Computed values

Within r2SCAN+rVV10, Sn3S2Te4 (space group P3m1) is found to have a density of states within about 0.2 eV of the Fermi level of 0.219 states/eV per atom.

Within HISS, BaFe2Si (space group P63/mmc) (remark: doubtful: the cell isn't fully relaxed) is found to have a density of states within about 0.2 eV of the Fermi level of 0.534 states/eV per atom, a spin polarisation near the Fermi level of -67.20 % and a largest spin moment on one atom of 2.945 μB.

Within TM, V3GeC (space group Cmcm) is found to have a density of states within about 0.2 eV of the Fermi level of 0.614 states/eV per atom.

Within LAK, MoTiCN (space group R3m) (with the lattice vectors of ZrMoCN) is found to have a density of states within about 0.2 eV of the Fermi level of 0.438 states/eV per atom and a mean Fermi velocity of 4.490 10⁵ m/s.

In3Ga2AsSb4 (space group R3m) (+1% biaxial strain in the (0001) plane) was studied in GGA-PBEsol, where its density of states within about 0.2 eV of the Fermi level equals 0.048 states/eV per atom, its energy relative to the unstrained cell equals 1.757 meV/atom and its mean in-plane stress, positive in tension equals 0.940 GPa.

Within GGA-PBEsol, Cu4Ni3Mo (space group P-4m2) is found to have a density of states within about 0.2 eV of the Fermi level of 1.198 states/eV per atom, a largest spin moment on one atom of 0.008 μB, a shear modulus (Hill average) of 56.52 GPa, a Young's modulus (Hill average) of 155.2 GPa, an elastic constant C11 of 249.2 GPa and an elastic constant C12 of 164.0 GPa.

Ga4InP2N2Sb (space group Cm) (pressurized to 2.5 GPa) was studied in GGA-PBEsol, where its density of states within about 0.2 eV of the Fermi level equals 0.081 states/eV per atom.

Within r²SCAN, PdSe2 (space group Pnnm) is found to have a density of states within about 0.2 eV of the Fermi level of 0.557 states/eV per atom.

Pt2TiS2Se4 (space group P-3m1) ((0001) in-plane biaxial strain of +2%, no out-of-plane cell relaxation) was studied in rev-vdW-DF2, where its density of states within about 0.2 eV of the Fermi level equals 0.411 states/eV per atom, its energy relative to the unstrained cell equals 8.813 meV/atom and its mean in-plane stress, positive in tension equals 3.456 GPa.

InAu2Zr3 (space group P4/mmm) (under uniaxial strain of +2% in the [001] direction) was studied in DFT-LDA, where its density of states within about 0.2 eV of the Fermi level equals 0.814 states/eV per atom and its uniaxial stress, positive in tension equals 1.066 GPa.

Within DFT-LDA, BaAlO3 (space group Pm-3m) is found to have a density of states within about 0.2 eV of the Fermi level of 0.945 states/eV per atom, a shear modulus (Hill average) of 70.57 GPa, a Young's modulus (Hill average) of 185.1 GPa, an elastic constant C11 of 245.2 GPa, an elastic constant C12 of 123.0 GPa and an elastic constant C44 of 77.70 GPa.

SnPd2SrP (space group I4mm) ((001) plane strained biaxially by +2.4%) was studied in HSE, where its density of states within about 0.2 eV of the Fermi level equals 0.301 states/eV per atom.